{"compound": "an As dangling bond (backed by two Ga and one As) near the interface of Al2O3 on As-terminated GaAs(001)", "system": "1.6 Å into the GaAs from interface 2, the lower As-terminated (001) face of GaAs against Al2O3, total charge 0, reaction: As• + H2 → As-H + H", "method": "RPBE", "remark": "one path at one site in one model; the bonds that change differ from those named; the released atom ends up bonded, not free; not checked against measurements", "energy of the transition state relative to the neutral passivated site alone and a free H atom [eV]": -1.87, "energy of the final state relative to the neutral passivated site alone and a free H atom [eV]": -1.94}